Q: What does r²SCAN + Boltzmann transport with a constant relaxation time give for BLi (P6$_3$/mmc, #194) (DFT-r2SCAN optimised crystal structure) (remark: this method missed its lab check on Hall coefficients for a constant mean free path; the lattice has imaginary phonons at 295 K in one or more functionals; the mean Hall coefficient's sign depends on the scattering that is assumed; so anisotropic that a polycrystal's value can lie far from the mean)?
A: The ordinary Hall coefficient R$_0$ at 295 K in a weak field parallel to a (negative for electron-like carriers) is 1.09 ×10⁻¹⁰ m³/C, the normal Hall coefficient at 295 K in a weak magnetic field parallel to c (negative for n-type conduction) is 7.88 ×10⁻¹⁰ m³/C and the direction-averaged ordinary low-field Hall coefficient R$_H$ at 295 K (negative for electrons) is 3.35 ×10⁻¹⁰ m³/C.

Task: estimate the DFT (r2SCAN) result for an unsaturated bond on a Si atom bonded to three C atoms, close to the interface of Al$_2$O$_3$ on 4H-SiC(0001) (0.8 Å into the 4H-SiC from interface 1, the Si face, (0001), of 4H-SiC against Al2O3, total charge 0, reaction: Si• + H2O → Si-OH + H) (remark: one path at one site in one model; an end point may not be fully relaxed; not checked against measurements).
Answer: energy of the initial state with respect to the neutral dangling bond plus free H$_2$O -0.17 eV

Task: estimate the hybrid DFT (HSE06) result for Hf$_2$Pd (I4/mmm, #139) (DFT-r2SCAN optimised crystal structure).
Answer: ⟨v$_F$⟩ 6.47 ×10⁵ m/s

Task: estimate the HSE06-D3//r²SCAN+rVV10 result for HfCl4 adsorbed on β-Si3N4(0001) with 6.0 NH2 and 6.0 NH per nm² (coverage 0.67 per nm², intact) (remark: not checked against measurements).
Answer: E$_{slab}$+ads − E$_{slab}$ − E$_{ads}$,free -1.54 eV

Q: What does RPBE on rescaled r²SCAN geometries give for an isolated [10$\bar{1}$0] wire in vacuum, 1.15 nm in diameter, of Ru (P6$_3$/mmc, #194) (36-atom repeat unit, axial transport at 300 K) (remark: not checked against measurements; functionals differ widely on its moments)?
A: The ballistic quantum conductance at ΔE$_F$ = -0.2 eV is 8.90 G₀, the ballistic quantum conductance at ΔE$_F$ = -0.1 eV is 7.33 G₀, the ballistic quantum conductance at ΔE$_F$ = +0.1 eV is 8.29 G₀ and the ballistic quantum conductance at ΔE$_F$ = +0.2 eV is 8.99 G₀.

Task: estimate the DFT (r2SCAN) result for Pca2_1 HfO$_2$:(La,Al) with 3.12% La and 3.12% Al on the cation sublattice and 1.56% charge-compensating V_O on the O sublattice (zero stress, single Hf$_{30}$LaAlO$_{63}$ SQS cell, homogeneous polarization switching with polar and spacer layers interchanged) (remark: the same calculation in r2SCAN+rVV10 missed its lab check; another path to the same state is lower; real films switch at far lower fields).
Answer: theoretical intrinsic coercivity from the steepest slope of the polarization-reversal path, forward 11.0 MV/cm and backward intrinsic coercive field (maximum-slope estimate from the switching path) 10.8 MV/cm

Task: estimate the r²SCAN+rVV10 result for Sc,Ta:Hf$_{0.5}$Zr$_{0.5}$O$_2$, orthorhombic Pbcn, 6.25% Sc + 6.25% Ta on cation sites (0 GPa, Hf$_{14}$Zr$_{14}$Sc$_2$Ta$_2$O$_{64}$ quasirandom supercell, single configuration) (remark: not checked against measurements).
Answer: E − E_Pca2_1 72.8 meV per formula unit

Q: What does rev-vdW-DF2 give for AlMe2Cl adsorbed on Co(0001), with a full layer of H in fcc hollows (intact molecule, surface coverage 1.19 nm^-2) (remark: not checked against measurements; counts from the monomer, though the vapour can be largely dimers)?
A: The E$_{slab}$+ads − E$_{slab}$ − E$_{ads}$,free is -0.49 eV.

Q: What does PBE0-D3(BJ) give for the gas-phase reaction SiCl2(CH3)2 → SiCl(CH2)(CH3) + HCl (remark: the same calculation in ωB97M-V missed its lab check on main-group barriers; the saddle lies below the separated products)?
A: The enthalpy barrier at 298 K for one step is 312.1 kJ mol⁻¹ and the activation entropy at 298 K and 1 bar (one step) is 18 J/(mol K).

Q: What does rev-vdW-DF2 on r²SCAN+rVV10 geometries give for Fe single atom on pristine 2D hexagonal bilayer SiO$_2$, free-standing (remark: not checked against measurements)?
A: The through-sheet diffusion barrier from where the atom lands is 0.45 eV.

Q: What does r²SCAN with half a core hole give for an O atom (neighbours Ga at 1.84 Å (which has 3 O), Zn at 1.94 Å (4 O), Zn at 1.95 Å (4 O), Zn at 2.36 Å (5 O); 3.33 Å from the defect) at an O vacancy (charge 0; the missing O was bonded to 2 Ga and 3 Zn; nearest metals Zn at 1.7 Å, Ga at 1.7 Å, Ga at 2.3 Å, Zn at 2.4 Å and Zn at 2.5 Å) in low-density non-crystalline InGaZnO$_4$ (mass density 5.53 g/cm³) (remark: such values missed their lab check; a learned potential made the glass)?
A: The O K-edge NEXAFS onset shift referenced to the same atom without the defect is -0.78 eV and the E$_{centroid}$(with defect) − E$_{centroid}$(without defect) for the same atom's O K-edge absorption is 0.24 eV.

Q: What does HSE06 on r²SCAN geometries give for an O atom (bonded to 4 Zn; 3.62 Å from the defect) at interstitial H (charge -1; as a hydroxyl; nearest metals Zn at 2.4 Å, Zn at 2.4 Å, Zn at 2.6 Å, Zn at 2.7 Å and In at 2.7 Å) in amorphous mixed oxide of indium, gallium and zinc in the atomic proportions 1:3:6 (remark: such values missed their lab check; a learned potential made the glass; it may ionize in a larger cell; metals trap two of the electrons, and in HSE06 such forms are almost never as stable as charge +1; the sign means little, as η is near 1)?
A: The nuclear quadrupole coupling constant C_Q of ¹⁷O is -1.32 MHz.

Q: What does r²SCAN+rVV10 give for AlN(10-10), with one F on each top Al and one H on each top N, after adsorbing 8.6 HF per nm² (A = 0.93 nm² per surface cell) (remark: a rebuilt layer, which a real surface needn't reach; from a provisional projection)?
A: The mean H-N ICOHP for added hydrogen bonded to 1 N is -9.04 eV and the mean hydrogen–nitrogen bond order (ICOBI) for added hydrogen bound to 1 N is 0.83.

Task: estimate the HSE06 on r²SCAN geometries result for a Ga atom (neighbours O at 1.88, 1.96, 1.96 and 2.01 Å; H at 1.66 Å; nearest metal In at 2.95 Å; 1.66 Å from the defect) at an O vacancy holding one H (charge -1; as H on metal; the missing O was bonded to 3 In and 1 Ga; nearest metals Ga at 1.4 Å, In at 2.0 Å, In at 2.5 Å, In at 3.6 Å and Ga at 3.9 Å) in amorphous mixed oxide of indium, gallium and zinc in the atomic proportions 3:1:1 (remark: such values missed their lab check; a learned potential made the glass; metals trap two of the electrons, and in HSE06 such forms are almost never as stable as charge +1).
Answer: ⁷¹Ga NMR quadrupolar coupling parameter C_Q 14.4 MHz and η$_Q$ 0.27

Q: What does rev-vdW-DF2//r²SCAN+rVV10 give for the reaction Hf* + 4 F* + 4 Hhfac(g) → Hf vacancy + Hf(hfac)4(g) + 4 HF(g) at a top Hf atom (originally bonded to 6 F) on amorphous HfF4 (1.39 nm² cell) (remark: r2SCAN+rVV10 missed its lab check on which materials etch; one site of one small amorphous model)?
A: The energy of the overall reaction per atom removed is 1.93 eV.

Task: estimate the DLPNO-CCSD(T)/CBS//B3LYP-D4 plus ωB97M-V/SMD solvation with no outer waters result for the reaction [WO$_2$(OH)$_2$(H$_2$O)$_2$] + C$_4$H$_6$O$_5$ ⇌ [WO(C$_4$H$_4$O$_5$)(OH)$_2$] + 3 H$_2$O in aqueous solution (ligand, in any protonation state: L-malate) (remark: not checked against measurements, and ωB97M-V/SMD's mean absolute error on binding constants is 8.1 log units).
Answer: log_10 K (25 °C) 3.6

Task: estimate the rev-vdW-DF2 on r²SCAN+rVV10 geometries result for a single K atom on unsupported monolayer hexagonal BN with a one-ring, six-atom pore (remark: the same calculation in r2SCAN+rVV10 missed its lab check; the saddle is unconfirmed).
Answer: ΔE$_{TS}$ for atom permeation, referenced to the gas-phase atom -3.00 eV and transition-state energy of through-layer migration, adatom on the pristine layer as reference -2.78 eV

Task: estimate the rev-vdW-DF2 result for H-adatom-decorated Nb_W in isolated 1L 2H-WSe$_2$ (remark: the same atoms are lower as another defect; such values missed their lab check).
Answer: (0/-) acceptor level above the valence band 1.76 eV, (0/-) acceptor level below the conduction band -0.16 eV and charge-state transition energy E(0/-1) on the absolute vacuum scale -3.55 eV

Q: What does DD-RSH-CAM give for hydrogen at an interstitial site in zincblende Ge$_{0.5}$Si$_{0.5}$?
A: The r$_{min}$(H–Si), charge state q = +1 is 1.55 Å and the r$_{min}$(H–Si), charge state q = -1 is 1.62 Å.

Q: What does DFT (r2SCAN) give for dysprosium-doped Hf$_{0.5}$Zr$_{0.5}$O$_2$ in the polar Pca2_1 phase, Dy on 6.25% of cation sites with compensating V_O on 1.56% of O sites (zero stress, single Hf$_{15}$Zr$_{15}$Dy$_2$O$_{63}$ SQS cell, homogeneous polarization switching with polar and spacer layers interchanged) (remark: the same calculation in r2SCAN+rVV10 missed its lab check; real films switch at far lower fields)?
A: The theoretical intrinsic coercivity from the steepest slope of the polarization-reversal path, forward is 10.7 MV/cm and the backward intrinsic coercive field (maximum-slope estimate from the switching path) is 8.5 MV/cm.

Task: estimate the HSE06 on r²SCAN geometries result for a Ga atom (bonded to 5 O; 3.77 Å from the defect) at interstitial H (charge -1; as H on metal; nearest metals Ga at 1.8 Å, In at 1.8 Å, In at 2.9 Å, Ga at 3.0 Å and Ga at 3.3 Å) in indium gallium oxide (amorphous, 2 In per 1 Ga) (remark: such values missed their lab check; a learned potential made the glass; usually not the lowest form at this charge).
Answer: ⁷¹Ga NMR quadrupolar coupling parameter C_Q -24.4 MHz

Task: estimate the a collision-limit estimate on CCSD(T)//PBE0-D3(BJ) result for the gas-phase reaction TeMe(SiH3) → TeMe + SiH3 (remark: not checked against measurements; spin-orbit coupling is treated only roughly).
Answer: log₁₀ of the upper-bound high-pressure-limit rate coefficient in s⁻¹ at 200 °C -10.7, log₁₀ of the upper-bound high-pressure-limit rate coefficient in s⁻¹ at 300 °C -5.8 and log₁₀ of the upper-bound high-pressure-limit rate coefficient in s⁻¹ at 400 °C -2.4

Q: What does rev-vdW-DF2 give for HN(CH$_3$)$_2$* dissociation to CH$_3$NHCH$_2$* + H* at the (111) surface of iridium (remark: not checked against measurements)?
A: The energy of reaction with all species adsorbed separately is -0.26 eV.

Task: estimate the a collision-limit estimate on ωB97M-V//PBE0-D3(BJ) result for the gas-phase reaction AsH2(SH) → AsH2 + SH (remark: not checked against measurements).
Answer: log₁₀ of the upper-bound high-pressure-limit rate coefficient in s⁻¹ at 200 °C -10.6, log₁₀ of the upper-bound high-pressure-limit rate coefficient in s⁻¹ at 300 °C -5.7 and log₁₀ of the upper-bound high-pressure-limit rate coefficient in s⁻¹ at 400 °C -2.4